Calculated properties

Task: estimate the PBEsol on HSE06 geometries result for a Si dangling bond (backed by two Si and one O) with added F (charge 0; 0.2 Å into the Si from the interface; nearest its centre are F at 0.8 Å, Si at 0.8 Å and O at 2.0 Å) in a stack of atomistic model 3 of SiO2 on the (001) surface of silicon (remark: atoms' shifts narrowly missed their lab check; one small model of the interface).
Answer: defect-induced O 1s BE shift without final-state effects (one atom 3.3 Å from the defect center, lower signed value of the 2 site types there) -0.15 eV, initial-state O 1s core-level shift (CLS) in binding energy due to the defect for a single atom at 3.3 Å from its centre (higher in value of 2 inequivalent sites there) -0.05 eV, initial-state O 1s binding energy shift due to the defect, for a single atom 3.5 Å from the defect centre 0.03 eV, defect-induced Si 2p BE shift without final-state effects (one atom 3.6 Å from the defect center, lower signed value of the 2 site types there) -0.09 eV, initial-state Si 2p core-level shift (CLS) in binding energy due to the defect for a single atom at 3.6 Å from its centre (higher in value of 2 inequivalent sites there) 0.00 eV and initial-state O 1s binding energy shift due to the defect, for a single atom 3.8 Å from the defect centre -0.07 eV

Q: What does PBEsol on HSE06 geometries give for a Si dangling bond (backed by three O) (charge +1; 4.3 Å into the amorphous SiO2 from the interface at the Si face (0001) of 4H-SiC; nearest its centre are Si at 0.0 Å, O at 1.6 Å and O at 1.6 Å) in a stack of SiO2 on the polar faces of 4H-SiC (remark: atoms' shifts narrowly missed their lab check; one small model of the interface)?
A: The initial-state O 1s core-level shift (CLS) in binding energy due to the defect for a single atom at 3.6 Å from its centre (higher in value of 2 inequivalent sites there) is 1.14 eV, the defect-induced O 1s BE shift without final-state effects (one atom 3.7 Å from the defect center, lower signed value of the 2 site types there) is 0.52 eV and the initial-state O 1s core-level shift (CLS) in binding energy due to the defect for a single atom at 3.7 Å from its centre (higher in value of 2 inequivalent sites there) is 0.81 eV.

Task: estimate the PBEsol on r²SCAN geometries result for F on O's site (1.6 Å into the monoclinic HfO2(010) from the electrode's outer plane; nearest its centre are F at 0.0 Å, Ti at 2.0 Å and Hf at 2.0 Å) in a stack of (010)-oriented monoclinic HfO2 between two (001)-oriented TiN electrodes with O added at an areal density of 7.5 nm⁻² (remark: atoms' shifts narrowly missed their lab check; one small model of the interface).
Answer: initial-state O 1s binding energy shift due to the defect, for a single atom 2.8 Å from the defect centre 0.01 eV, initial-state N 1s binding energy shift due to the defect, for a single atom 2.8 Å from the defect centre 0.09 eV, initial-state N 1s binding energy shift due to the defect, for a single atom 2.9 Å from the defect centre 0.11 eV, initial-state O 1s binding energy shift due to the defect, for a single atom 2.9 Å from the defect centre 0.04 eV, initial-state Ti 2p binding energy shift due to the defect, for a single atom 3.0 Å from the defect centre 0.01 eV and initial-state O 1s binding energy shift due to the defect, for a single atom 3.1 Å from the defect centre 0.03 eV

Task: estimate the PBEsol on HSE06 geometries result for an O vacancy (charge 0; 0.2 Å into the monoclinic HfO2 from the interface; nearest its centre are Si at 1.4 Å, O at 1.9 Å and Hf at 2.2 Å) in a stack of monoclinic-phase (001) HfO2 on top of a-SiO2 (remark: atoms' shifts narrowly missed their lab check; one small model of the interface).
Answer: initial-state O 1s core-level shift (CLS) in binding energy due to the defect for a single atom at 3.4 Å from its centre (higher in value of 2 inequivalent sites there) 0.05 eV, initial-state Hf 4f binding energy shift due to the defect, for a single atom 3.6 Å from the defect centre 0.12 eV, initial-state Si 2p binding energy shift due to the defect, for a single atom 3.6 Å from the defect centre -0.09 eV, defect-induced O 1s BE shift without final-state effects (one atom 3.7 Å from the defect center, lower signed value of the 2 site types there) -0.10 eV and initial-state O 1s core-level shift (CLS) in binding energy due to the defect for a single atom at 3.7 Å from its centre (higher in value of 2 inequivalent sites there) 0.14 eV

Task: estimate the PBEsol on HSE06 geometries result for interstitial H (charge +1; 2.2 Å into the orthorhombic Hf0.5Zr0.5O2 from the interface; nearest its centre are H at 0.0 Å, O at 1.0 Å and O at 1.8 Å) in a stack of orthorhombic Hf0.5Zr0.5O2(100) on amorphous SiO2 (remark: atoms' shifts narrowly missed their lab check; one small model of the interface; the alloy is an ordered stand-in).
Answer: defect-induced initial-state O 1s binding-energy shift for one atom 3.4 Å from the defect center (2nd highest value among 3 site types at that distance) 0.24 eV, initial-state O 1s core-electron binding energy shift (ΔCEBE) induced by the defect on one atom lying 3.4 Å from its centre, the highest in value of 3 classes at that radius 0.33 eV and initial-state O 1s binding energy shift due to the defect, for a single atom 3.5 Å from the defect centre 0.11 eV

Q: What does PBEsol on HSE06 geometries give for an O vacancy with added N (charge -1; 0.1 Å into the amorphous InGaZnO4 from the interface; nearest its centre are N at 0.0 Å, Al at 1.8 Å and Ga at 1.9 Å) in a stack of a-Al2O3/a-InGaZnO4 stack (remark: atoms' shifts narrowly missed their lab check; one small model of the interface; includes a wider rearrangement of the stack)?
A: The change in O 1s binding energy on introducing the defect (initial-state model, 2-atom average at 2.8 Å from the defect centre) is -0.32 eV, the defect-induced O 1s BE shift without final-state effects (one atom 2.9 Å from the defect center, lower signed value of the 2 site types there) is -0.47 eV, the initial-state O 1s core-level shift (CLS) in binding energy due to the defect for a single atom at 2.9 Å from its centre (higher in value of 2 inequivalent sites there) is 0.66 eV, the initial-state O 1s binding energy shift due to the defect, for a single atom 3.0 Å from the defect centre is -0.35 eV, the initial-state O 1s binding energy shift due to the defect, for a single atom 3.1 Å from the defect centre is -0.22 eV and the defect-induced O 1s BE shift without final-state effects (one atom 3.2 Å from the defect center, lower signed value of the 2 site types there) is -0.15 eV.

Q: What does PBEsol on HSE06 geometries give for an O vacancy (charge 0; 4.5 Å into the amorphous SiO2 from the interface; nearest its centre are Si at 1.3 Å, Si at 1.3 Å and O at 2.2 Å) in a stack of SiO2 on Si0.75Ge0.25(001) pseudomorphic to Si (remark: atoms' shifts narrowly missed their lab check; one small model of the interface; the alloy is an ordered stand-in)?
A: The initial-state O 1s binding energy shift due to the defect, for a single atom 2.6 Å from the defect centre is 0.03 eV, the initial-state Si 2p binding energy shift due to the defect, for a single atom 3.6 Å from the defect centre is 0.08 eV, the initial-state Si 2p binding energy shift due to the defect, for a single atom 3.7 Å from the defect centre is 0.09 eV, the initial-state O 1s binding energy shift due to the defect, for a single atom 3.8 Å from the defect centre is -0.05 eV, the defect-induced Si 2p BE shift without final-state effects (one atom 4.0 Å from the defect center, lower signed value of the 2 site types there) is -0.03 eV and the initial-state Si 2p core-level shift (CLS) in binding energy due to the defect for a single atom at 4.0 Å from its centre (higher in value of 2 inequivalent sites there) is 0.10 eV.